intermetallic Fe9Ga2Al (#139) by PET-OMat-S (machine-learned potential) → lowest optical phonon at the zone centre (negative if imaginary) 86.78 cm⁻¹